- monoclinic HfO₂ (space group P2₁/c), As substitutional on O (As_O), O site type: 4 × Hf at mean 2.20 Å, spin polarization 0 μB at q = +3 and 1 μB at q = +2, metastable minimum used for q = +2: DD-r2SCAN (remark: it has rearranged away from the named sites; one charge is never the lowest (negative U); such barriers missed their lab check, and real ones can be far lower) Marcus barrier for electron capture in charge state +3 0.04 eV
- adsorbed HCN on Si-terminated TaSi₂(101̄2): rev-vdW-DF2 (remark: this method missed its lab check) adsorption energy E_ads (negative = bound) -2.08 eV, ΔEf (vs. CH₄(g), NH₃(g), H₂(g)) 1.13 eV
- dried a-SiO₂ with strained, exposed Si atoms and 1.4 free OH groups per nm², C atom (bonded to 3 H and C; C-C 1.48 Å) of intact adsorbed acetone, at a coverage of 0.69/nm²: r2SCAN on r2SCAN+rVV10 geometries (remark: one small patch, and a learned potential made the glass; the surface is metastable, as it has a lower form; at best metastable, as a reacted form is lower; less sure, as electrons probably drifted into a level that the hole pulls down) final-state partial charge on C from Bader analysis, including the charge of the core hole -1.10 e, adsorbate's uptake of Bader electrons in response to core ionisation (overstates the charge transfer) 0.12
- Ti-doped Σ3 (111)[11̄0] coherent twin grain boundary of fcc Ir, replacing Ir, 1.3 solute atoms per nm²: r2SCAN + Landauer transport (remark: this method missed its lab check on pure metals' clean boundaries; may not be converged) added area-specific resistance vs. the undoped boundary 0.0937 fΩ m², area-normalized resistance 0.192 fΩ m², ⟨R⟩, average electron reflection probability 26.6 %, G/A (Landauer) 1.389 ×10¹⁵ S/m²
- amorphous InGaZnO4, Zn atom (bonded to 4 O; to 3 O without the defect; 3.47 Å from the defect) at an O vacancy holding one H (charge -1; as H on metal; the missing O was bonded to 1 In, 1 Ga and 2 Zn; nearest metals Zn at 1.9 Å, Zn at 2.1 Å, In at 2.7 Å, Ga at 2.7 Å and Zn at 3.1 Å): LAK on r2SCAN geometries (remark: such values missed their lab check; a learned potential made the glass; metals trap two of the electrons, and in HSE06 such forms are almost never as stable as charge +1) ⁶⁷Zn C_Q 7.6 MHz
- SiH adsorbed on Si-terminated MnP-type RhSi(011) (axes b < a < c): rev-vdW-DF2 shortest Si-Rh distance (adsorbate Si, surface Rh) 2.44 Å, shortest bond from adsorbate Si to surface Si 2.47 Å, d_Si–H of the adsorbed species 1.50 Å
- wurtzite GaN with Lu on 8.33% of the cation sites, (0001) film at -2% biaxial strain, one quasi-random Ga44Lu4N48 cell: r2SCAN+rVV10 unit-cell volume per cation site 22.74 Å³, axial ratio c/a 1.670, average internal structural parameter u 0.3727, in-plane film stress, averaged over the two in-plane directions (tensile > 0) -8.5 GPa
- gaseous Ir(CO), name: carbonyliridium: binary-encounter-Bethe (BEB) theory on Hartree-Fock orbitals with an ωB97M-V threshold (remark: not checked against measurements; Hartree-Fock's electronic state may differ from DFT's) total electron-impact ionization cross section at the peak 8.94 Å², electron kinetic energy at the ionisation cross-section peak (E_peak) 78 eV
- AlN, H substitutional on N (H_N), defects of charge +2, no scattering by free electrons or holes, mean over crystal directions: r2SCAN + T-matrix and Boltzmann transport (remark: this method missed its lab check on dopants that give free carriers; the defect's scattering is probably a little low) lattice heat conductivity for 1 × 10¹⁷ defects per cubic centimetre at 300 K 344 W/m·K, lattice thermal conductivity κL (300 K, 1e18 defects/cm³) 337 W/m·K, lattice thermal conductivity κl (300 K, 1e19 defects/cm³) 290 W/m·K, κph (T = 300 K, N_def = 1 × 10²⁰ cm⁻³) 165 W/m·K, lattice thermal conductivity at 300 K for a defect concentration of 1 × 10²¹ cm⁻³ 63.7 W/m·K
- step in which adsorbed Ti(NH₂)Cl₄ and adsorbed H react to give adsorbed Ti(NH₂)Cl₃ and adsorbed HCl on N/Ti-terminated TiN(100): harmonic transition-state theory on r2SCAN+rVV10//rev-vdW-DF2 (remark: the same calculation in rev-vdW-DF2 missed its lab check on barriers; only an estimate, as no saddle converged; a reactant or product has no intact minimum) 200 °C forward rate constant per site at unit coverages, log10(k/s⁻¹) -6.3, 300 °C forward rate constant per site at unit coverages, log10(k/s⁻¹) -2.8, 400 °C forward rate constant per site at unit coverages, log10(k/s⁻¹) -0.4
- GaN, B–vacancy defect pair (B_Ga–V_Ga), charge -3, C1 symmetry, local vibrational mode: the highest of 6 found about its light atoms, mainly a stretch of N-B: r²SCAN (remark: the defect has a further local mode, which wasn't calculated; further local modes may be missing) kinetic energy distribution (KED) fraction for the B atom in the defect 0.47, fraction of the mode's kinetic energy on one N atom 1.51 Å from the defect B atom 0.45, tilt of the defect B atom's oscillation direction away from the c-axis 69 deg
- free-standing 2H-MoSe₂ monolayer with an adsorbed Pd atom: rev-vdW-DF2 (remark: such values missed their lab check) (-1/0) thermodynamic transition level above the valence band edge 2.04 eV, (-1/0) thermodynamic transition level below the conduction band edge -0.55 eV, charge-state transition energy E(0/-1) on the absolute vacuum scale -3.49 eV
- gaseous GeCl2(NCMe)⁻, doublet, in loosely held pieces, anion of: (acetonitrile)dichlorogermanium: ωB97X-D3(BJ) Hirshfeld charge on Ge -0.15 e, Hirshfeld partial charge on each chlorine atom -0.36 e, Hirshfeld spin population ρ_spin(Ge) 0.83, Hirshfeld atomic spin population of each Cl 0.07
- zinc-blende Ge₀.₅Si₀.₅ (space group F4̄3m), interstitial Co (Coᵢ), Δμi = 0 for all elements, relative to the elemental phases: r2SCAN with HSE06 band edges (remark: a lower state may be missing; not checked against measurements) ΔHf (EF = E_VBM + Eg/2) 1.66 eV, most stable charge state with the Fermi level at midgap 1 e
- amorphous In-Ga-Zn oxide (In:Ga:Zn = 3:1:2), In atom (neighbours O at 2.05, 2.06, 2.14, 2.14 and 2.20 Å; nearest metal In at 3.23 Å; 2.59 Å from the defect) at an O vacancy (charge +2; the missing O was bonded to 3 In; nearest metals In at 2.1 Å, In at 2.2 Å, In at 2.6 Å, In at 2.7 Å and Zn at 3.6 Å): LAK ΔSCF on r2SCAN geometries (remark: not checked against measurements; a learned potential made the glass; without the cell's charged background, about 0.2 eV higher per unit of positive charge) XPS chemical shift ΔEb of the In 3d level relative to its mean in the defect-free film 0.46 eV
- the gas-phase dissociative electron attachment e⁻ + Fe(dmbd) → Fe⁻ + dmbd, dmbd: 2,3-dimethylbutadiene: B2GP-PLYP-D3(BJ)//ωB97X-D3(BJ) (remark: not checked against measurements) minimum energy thermochemically required for the reaction at 0 K 0.51 eV
- bare, unpassivated (0001) surface of the α polymorph of Al₂O₃, surface Al atom (bonded to 3 O, and to O of the adsorbate; 0.3 Å above the adsorbate-free surface's top heavy atom) beside intact adsorbed Si(OEt)4, at a coverage of 0.73/nm²: r2SCAN ΔSCF on r2SCAN+rVV10 geometries (remark: its lab check passed, but had no case like this; its calibration, in a metal, may not carry over) Al 2p3/2 XPS peak position on a binding-energy scale zeroed at the adsorbate-free surface's vacuum level and calibrated with one measured line 78.57 eV
- bare, unpassivated (110) RuAl, surface Ru atom (bonded to H, 6 Al and 4 Ru, and to C of the adsorbate; level with the adsorbate-free surface's top heavy atom) beside reacted Sn(NMe2)4 (split into C6H18N3Sn (on Al and Ru) and C2H6N (on Al and Ru)), at a coverage of 1.00/nm²: r2SCAN ΔSCF on r2SCAN+rVV10 geometries (remark: its lab check passed, but had no case like this; its calibration, in a metal, may not carry over; other products may be lower) ruthenium 3d5/2 electron binding energy below the Fermi level after calibration against a single experimental peak 278.57 eV
- amorphous oxide of Ga and Zn in the atomic ratio 5:1, Ga atom (bonded to 4 O; 3.57 Å from the defect) at interstitial H (charge +1; as a hydroxyl; nearest metals Ga at 2.3 Å, Ga at 2.4 Å, Zn at 2.4 Å, Ga at 2.7 Å and Ga at 2.8 Å): r²SCAN (remark: such values missed their lab check; a learned potential made the glass; the sign means little, as η is near 1) ⁷¹Ga quadrupolar coupling constant C_Q -13.1 MHz, quadrupolar asymmetry parameter ηQ 0.93
- dissociative ionisation of gas-phase C₂H₂ by electron impact, giving CH⁺, neutral CH and 2 outgoing electrons, parent molecule: acetylene: B2GP-PLYP-D3(BJ)//ωB97X-D3(BJ) (remark: this method's mean absolute error is over its lab check's limit) minimum energy thermochemically required for the reaction at 0 K 20.66 eV
- bare Cu(111) versus amorphous HfO2 with 6.7 OH per nm², initial uptake of tetrakis(tert-butoxo)hafnium after the inhibitor bis(dimethylamino)dimethylsilane (100 Pa; a layer with a one-molecule gap in each cell wherever it stays), precursor at 10 Pa: transition-state theory on optB88-vdW//r2SCAN+rVV10 (no better than guessing on published processes) (remark: r2SCAN+rVV10 missed its lab check on sticking probabilities; first steps on ideal surfaces, not a film's selectivity; one patch of a glass that a learned potential made; the limits are for a further step that takes 1 s or no time; this approach missed its lab check on selectivity; uptake on HfO2 is rough) lower bound on log10 of the ratio of uptake rates, Cu(111) to HfO₂, at 250 °C -4.0, lower bound on log10 of the ratio of uptake rates, Cu(111) to HfO₂, at 350 °C -5.6, upper bound for the uptake rate on Cu(111) relative to that on HfO₂, as log10, at 250 °C -1.0, upper bound for the uptake rate on Cu(111) relative to that on HfO₂, as log10, at 350 °C -1.2
- CH2CHCHCH2 adsorbed on Ru(10-15): rev-vdW-DF2 shortest C-Ru distance (adsorbate C, surface Ru) 2.12 Å, d_max(C-C) within the adsorbate 1.45 Å
- complex of two neighboring N_S defects, one in each S plane, in free-standing single-layer 2H-MoS₂: r2SCAN+rVV10+SOC (remark: such values missed their lab check) (-1/0) thermodynamic transition level above the valence band edge 1.43 eV, (-1/0) thermodynamic transition level below the conduction band edge 0.29 eV, charge-state transition energy E(0/-1) on the absolute vacuum scale -4.69 eV, (-2/-1) thermodynamic transition level above the valence band edge 1.87 eV, (-2/-1) thermodynamic transition level below the conduction band edge -0.15 eV, charge-state transition energy E(-1/-2) on the absolute vacuum scale -4.25 eV
- the gas-phase dissociative electron attachment e⁻ + C2N2 → NCC⁻ + N, parent molecule: cyanogen: CCSD(T)//ωB97X-D3(BJ) (remark: not checked against measurements) minimum energy thermochemically required for the reaction at 0 K 5.83 eV
- near-interfacial Si DB (back bonds to 2 O and 1 Si) in the SiO₂/Si₀.₇₅Ge₀.₂₅(110) structure with Si₀.₇₅Ge₀.₂₅ constrained in-plane to the Si lattice, 1.4 Å into the amorphous SiO2 from interface 1, total charge 0, reaction: Si• + H2O → Si-OH + H: HISS (remark: one path at one site in one model; the released atom ends up bonded, not free; an end point may not be fully relaxed; more than one step, with one saddle converged; not checked against measurements) activation energy for the reverse reaction, Ea,r 1.17 eV
- pristine Co(0001), surface Co atom (bonded to H and 9 Co; level with the adsorbate-free surface's top heavy atom; one of 2 alike) beside reacted trisilylamine (split into H8NSi3 (on Co) and H (on Co)), at a coverage of 1.19/nm²: RPBE ΔSCF on r2SCAN+rVV10 geometries (remark: its lab check passed, but had no case like this; other products may be lower; about the mean of a spin-split line) EB(Co 2p3/2) − EB(substrate Co 2p3/2) -0.15 eV
- gas-phase reaction of MoOCl₄ with SiH₃N(CH₃)₂ to give MoO(N(CH₃)₂)Cl₃ and SiH₃Cl: transition-state theory with Eckart tunneling on ωB97M-V//ωB97X-D3(BJ) (remark: not checked against measurements) log₁₀ of the rate coefficient in cm³ molecule⁻¹ s⁻¹ at 100 °C in the high-pressure limit -19.8, log₁₀ of the rate coefficient in cm³ molecule⁻¹ s⁻¹ at 200 °C in the high-pressure limit -19.1, log₁₀ of the rate coefficient in cm³ molecule⁻¹ s⁻¹ at 300 °C in the high-pressure limit -18.6, log₁₀ of the rate coefficient in cm³ molecule⁻¹ s⁻¹ at 400 °C in the high-pressure limit -18.2
- bare Cu(111) surface, reaction Si(nPr)(OMe)3 → Si(nPr)(OMe)2* + OMe* (Si(nPr)(OMe)3 = trimethoxy(propyl)silane), surface cell area 1.48 nm², p = 10 Pa: transition-state theory on rev-vdW-DF2//r2SCAN+rVV10 (remark: this method missed its lab check on sticking probabilities) log k (base 10, k in s⁻¹) for the surface reaction from the adsorbed state at 250 °C 1.0
- Ge, interstitial Hf (Hfᵢ), lowest-energy structure on the migration pathway: r²SCAN (remark: this method missed its lab check) defect relaxation volume in charge state +2 at EF = E_VBM 24.2 Å³, defect relaxation volume in charge state +2 at EF = E_CBM 39.1 Å³
- HfC (space group Fm3̄m), Cu diffusion via vacancies, Hf-substitutional, in a pair with V_Hf, rich limits at Δμi = 0 or zero vacancy formation energy, whichever is reached first, without other compounds: r²SCAN (remark: this method missed its lab check; a lower path may be missing; diffusion in real samples may be far faster) Ea for diffusion, equilibrium cv, Hf-rich 10.36 eV, Ea for diffusion, equilibrium cv, C-rich 8.92 eV
- gas-phase DEA reaction WCl₂(NH₂) + e⁻ → WCl(NH₂)⁻ + Cl: CCSD(T)//ωB97X-D3(BJ) (remark: not checked against measurements) minimum energy thermochemically required for the reaction at 0 K 3.19 eV
- iPr-dad adsorbed on Al/Co-terminated CoAl(110), iPr-dad: 1,4-diisopropyl-1,4-diazabutadiene: r2SCAN+rVV10//rev-vdW-DF2 (remark: the same calculation in rev-vdW-DF2 missed its lab check on binding energies; the slab's lower magnetic state isn't used) free energy of adsorption with harmonic vibrational contributions at 200 °C and 10 Pa -2.03 eV, free energy of adsorption with harmonic vibrational contributions at 300 °C and 10 Pa -1.70 eV, free energy of adsorption with harmonic vibrational contributions at 400 °C and 10 Pa -1.38 eV